First-principles data

Compound	Symmetry	Method	Remark	Result
Cr4Mn5Al	P4/mmm	DFT-r2SCAN	-	interband ε2 (0.5 eV) 57; interband ε2 (0.75 eV) 22; interband ε2 (1 eV) 16; interband ε2 (1.25 eV) 15; interband ε2 (1.5 eV) 16; interband ε2 (2 eV) 13
Ba3Rh4Zn2	C2/m	DFT-r2SCAN	-	volume 24 Å³/atom
PrGdV2O8	I-4m2	DFT-HSE06	4f levels left out	calculated least direct gap 4.49 eV
RhPt6Sn	P4/mmm	DFT-r2SCAN	-	net magnetic moment 0.0 μB/atom
Na3OI	Pm-3m	DFT-r2SCAN	-	formation energy -1.4 eV/atom
Ba3PdAu	Amm2	DFT-r2SCAN	-	plasma frequency 1.68 eV; rms Fermi velocity 2.46 ×10⁵ m/s; resistivity times mean free path 50.5 ×10⁻¹⁶ Ω m²; lowest plasma frequency 1.35 eV; highest plasma frequency 2.11 eV; resistivity times mean free path along best axis 36.9 ×10⁻¹⁶ Ω m²
AgAuTe	C2/m	r2SCAN+rVV10	-	field gradient Vzz (Ag) 6.37 ×10²¹ V/m²; field gradient's asymmetry (Ag) 0.68; field gradient Vzz (Te) -15.7 ×10²¹ V/m²; field gradient's asymmetry (Te) 0.58
Nb2TeS3	Pm	r2SCAN+rVV10	-	formation energy -1.0 eV/atom